amorphous In-Ga-Zn oxide (In:Ga:Zn = 2:3:1), O atom (neighbours Ga at 1.92 Å (which has 5 O), In at 2.13 Å (6 O), In at 2.19 Å (6 O), Zn at 2.36 Å (5 O)), defect-free, quenched sample 5, rearranged to a lower form, 1 eV broadening, energy scale calibrated to ZnO's measured peak by LAK with a full core hole on r²SCAN geometries (remark: not checked against measurements; a learned potential made the glass) → O K-edge XANES peak height (absolute cross section, peak 1 of 4) 1.09 Mb, σ_peak (O K-edge, 2nd of 4 peaks) 0.59 Mb, O K-edge absorption cross section at the 3rd of 4 peaks 0.58 Mb, cross section at the 4th of 4 maxima in the O K-edge XANES 0.41 Mb
amorphous InGaZnO_x (In/Ga/Zn molar ratio 3/2/1), O atom (neighbours Ga at 1.83 Å (which has 4 O), Zn at 2.00 Å (5 O), In at 2.38 Å (6 O), In at 2.38 Å (5 O); 2.33 Å from the defect) at an O vacancy (charge +2; the missing O was bonded to 1 In, 1 Ga and 2 Zn; nearest metals Ga at 2.3 Å, Zn at 2.3 Å, Zn at 2.5 Å, In at 2.6 Å and Zn at 3.1 Å), spectrum broadened by 1 eV, photon energies calibrated using the experimental ZnO peak by LAK with a full core hole on r²SCAN geometries (remark: not checked against measurements; a learned potential made the glass) → O K-edge XANES peak height (absolute cross section, peak 1 of 3) 1.15 Mb, σ_peak (O K-edge, 2nd of 3 peaks) 0.63 Mb, O K-edge absorption cross section at the 3rd of 3 peaks 0.39 Mb
amorphous Ga-Zn-O with Ga:Zn = 1:1, O atom (neighbours Ga at 1.93 Å (which has 4 O), Zn at 1.94 Å (4 O), Ga at 2.00 Å (3 O), Zn at 2.07 Å (4 O); 1.7 Å from the defect) at an O vacancy (charge 0; the missing O was bonded to 2 Ga and 1 Zn; nearest metals Ga at 1.4 Å, Zn at 1.8 Å, Ga at 2.0 Å, Zn at 3.1 Å and Zn at 3.2 Å), spectrum broadened by 1 eV, photon energies calibrated using the experimental ZnO peak by r²SCAN with half a core hole (remark: not checked against measurements; a learned potential made the glass) → O K-edge XANES peak height (absolute cross section, peak 1 of 4) 0.96 Mb, σ_peak (O K-edge, 2nd of 4 peaks) 1.16 Mb, O K-edge absorption cross section at the 3rd of 4 peaks 0.85 Mb, cross section at the 4th of 4 maxima in the O K-edge XANES 0.70 Mb
amorphous InGaZnO_x (In/Ga/Zn molar ratio 1/1/2), O atom (neighbours Ga at 1.82 Å (which has 4 O), Ga at 1.86 Å (4 O), Zn at 2.03 Å (4 O)), undefected host, quenched structure no. 5, broadening width 1 eV, energies corrected to reproduce the experimental peak in ZnO by r²SCAN with a full core hole (remark: not checked against measurements; a learned potential made the glass) → O K-edge XANES peak height (absolute cross section, peak 1 of 2) 1.34 Mb, σ_peak (O K-edge, 2nd of 2 peaks) 0.42 Mb
amorphous InGaZnO_x (In/Ga/Zn molar ratio 1/3/2), O atom (neighbours Ga at 1.84 Å (which has 4 O), Ga at 1.87 Å (4 O), In at 2.15 Å (5 O)), undefected host, quenched structure no. 6, broadening width 1 eV, energies corrected to reproduce the experimental peak in ZnO by r²SCAN with half a core hole (remark: not checked against measurements; a learned potential made the glass) → O K-edge XANES peak height (absolute cross section, peak 1 of 2) 0.94 Mb, σ_peak (O K-edge, 2nd of 2 peaks) 1.31 Mb
amorphous InGaZnO4 (cooled at 3 K/ps), O atom (neighbours Ga at 1.93 Å (which has 4 O), In at 2.11 Å (5 O), In at 2.20 Å (5 O)), defect-free, quenched sample 6, 1 eV broadening, energy scale calibrated to ZnO's measured peak by r²SCAN with a full core hole (remark: not checked against measurements; a learned potential made the glass) → O K-edge XANES peak height (absolute cross section, peak 1 of 5) 0.76 Mb, σ_peak (O K-edge, 2nd of 5 peaks) 0.68 Mb, O K-edge absorption cross section at the 3rd of 5 peaks 0.88 Mb, cross section at the 4th of 5 maxima in the O K-edge XANES 0.76 Mb, cross section at the 5th of 5 maxima in the O K-edge XANES 0.39 Mb
glassy Ga₂O₃, O atom (of a hydroxyl; neighbours Ga at 1.86 Å (which has 4 O), Ga at 1.95 Å (5 O); H at 1.009 Å; 1.01 Å from the defect) at interstitial H (charge +1; as a hydroxyl; nearest metals Ga at 2.4 Å, Ga at 2.4 Å, Ga at 2.6 Å, Ga at 2.7 Å and Ga at 3.4 Å), spectrum broadened by 1 eV, photon energies calibrated using the experimental ZnO peak by r²SCAN with half a core hole (remark: not checked against measurements; a learned potential made the glass) → O K-edge XANES peak height (absolute cross section, peak 1 of 3) 1.08 Mb, σ_peak (O K-edge, 2nd of 3 peaks) 1.40 Mb, O K-edge absorption cross section at the 3rd of 3 peaks 1.26 Mb
amorphous Ga-Zn oxide (Ga:Zn = 2:1), O atom (neighbours Ga at 1.92 Å (which has 4 O), Zn at 1.94 Å (4 O), Zn at 2.00 Å (4 O), Zn at 2.16 Å (4 O)), defect-free, quenched sample 4, 1 eV broadening, energy scale calibrated to ZnO's measured peak by r²SCAN with a full core hole (remark: not checked against measurements; a learned potential made the glass) → O K-edge XANES peak height (absolute cross section, peak 1 of 4) 1.21 Mb, σ_peak (O K-edge, 2nd of 4 peaks) 0.72 Mb, O K-edge absorption cross section at the 3rd of 4 peaks 0.55 Mb, cross section at the 4th of 4 maxima in the O K-edge XANES 0.49 Mb
amorphous Ga-Zn-O with Ga:Zn = 1:2, O atom (neighbours Ga at 1.97 Å (which has 5 O), Zn at 1.97 Å (4 O), Zn at 1.99 Å (4 O), Zn at 2.08 Å (5 O)), undefected host, quenched structure no. 3, broadening width 1 eV, energies corrected to reproduce the experimental peak in ZnO by r²SCAN with a full core hole (remark: not checked against measurements; a learned potential made the glass) → O K-edge XANES peak height (absolute cross section, peak 1 of 2) 1.35 Mb, σ_peak (O K-edge, 2nd of 2 peaks) 0.43 Mb
amorphous In-Ga-Zn oxide (In:Ga:Zn = 2:2:1), O atom (neighbours Ga at 1.79 Å (which has 4 O), In at 2.16 Å (5 O), In at 2.21 Å (5 O)), defect-free, quenched sample 5, 1 eV broadening, energy scale calibrated to ZnO's measured peak by LAK with a full core hole on r²SCAN geometries (remark: not checked against measurements; a learned potential made the glass) → O K-edge XANES peak height (absolute cross section, peak 1 of 3) 0.78 Mb, σ_peak (O K-edge, 2nd of 3 peaks) 1.11 Mb, O K-edge absorption cross section at the 3rd of 3 peaks 0.65 Mb
amorphous InGaZnO_x (In/Ga/Zn molar ratio 5/1/3), O atom (neighbours Ga at 1.81 Å (which has 4 O), In at 2.10 Å (5 O), In at 2.16 Å (6 O)), undefected host, quenched structure no. 5, broadening width 1 eV, energies corrected to reproduce the experimental peak in ZnO by LAK with a full core hole on r²SCAN geometries (remark: not checked against measurements; a learned potential made the glass) → O K-edge XANES peak height (absolute cross section, peak 1 of 3) 0.91 Mb, σ_peak (O K-edge, 2nd of 3 peaks) 0.81 Mb, O K-edge absorption cross section at the 3rd of 3 peaks 0.43 Mb
amorphous In-Ga-Zn oxide (In:Ga:Zn = 3:1:1), O atom (neighbours Zn at 2.05 Å (which has 4 O), Zn at 2.08 Å (4 O), In at 2.10 Å (5 O), In at 2.16 Å (4 O); 2.46 Å from the defect) at an O vacancy (charge +2; the missing O was bonded to 3 In and 1 Zn; nearest metals In at 2.5 Å, In at 2.6 Å, Zn at 2.7 Å, In at 2.9 Å and In at 3.4 Å), 1 eV broadening, energy scale calibrated to ZnO's measured peak by r²SCAN with a full core hole (remark: not checked against measurements; a learned potential made the glass) → O K-edge XANES peak height (absolute cross section, peak 1 of 3) 1.18 Mb, σ_peak (O K-edge, 2nd of 3 peaks) 0.78 Mb, O K-edge absorption cross section at the 3rd of 3 peaks 0.57 Mb
amorphous Ga-Zn oxide (Ga:Zn = 5:1), O atom (neighbours Ga at 1.85 Å (which has 4 O), Ga at 1.96 Å (4 O), Zn at 2.01 Å (4 O), Ga at 2.25 Å (5 O); 3.12 Å from the defect) at an O vacancy (charge +2; the missing O was bonded to 1 Ga and 2 Zn; nearest metals Ga at 2.3 Å, Zn at 2.9 Å, Ga at 2.9 Å, Zn at 2.9 Å and Ga at 3.3 Å), 1 eV broadening, energy scale calibrated to ZnO's measured peak by r²SCAN with a full core hole (remark: not checked against measurements; a learned potential made the glass) → O K-edge XANES peak height (absolute cross section, peak 1 of 4) 1.42 Mb, σ_peak (O K-edge, 2nd of 4 peaks) 0.68 Mb, O K-edge absorption cross section at the 3rd of 4 peaks 0.62 Mb, cross section at the 4th of 4 maxima in the O K-edge XANES 0.53 Mb
amorphous In-Ga-O with In:Ga = 3:1, O atom (neighbours Ga at 1.82 Å (which has 5 O), Ga at 1.96 Å (6 O), In at 2.13 Å (6 O), In at 2.38 Å (6 O)), undefected host, quenched structure no. 8, broadening width 1 eV, energies corrected to reproduce the experimental peak in ZnO by r²SCAN with a full core hole (remark: not checked against measurements; a learned potential made the glass) → O K-edge XANES peak height (absolute cross section, peak 1 of 3) 1.04 Mb, σ_peak (O K-edge, 2nd of 3 peaks) 0.97 Mb, O K-edge absorption cross section at the 3rd of 3 peaks 0.75 Mb
amorphous In-Zn-O with In:Zn = 1:5, mean spectrum of 48 random O atoms, defect-free model, absolute energies fixed by the experimental peak of ZnO, 1 eV broadening applied by LAK with a full core hole on r²SCAN geometries (remark: not checked against measurements; a learned potential made the glass) → σ_peak of the O K-edge absorption (single peak) 0.88 Mb
amorphous InGaZnO_x (In/Ga/Zn molar ratio 5/1/6), O atom (neighbours Zn at 1.96 Å (which has 4 O), Zn at 2.00 Å (4 O), In at 2.14 Å (5 O), In at 2.35 Å (6 O)), undefected host, quenched structure no. 5, broadening width 1 eV, energies corrected to reproduce the experimental peak in ZnO by r²SCAN with half a core hole (remark: not checked against measurements; a learned potential made the glass) → σ_peak of the O K-edge absorption (single peak) 1.23 Mb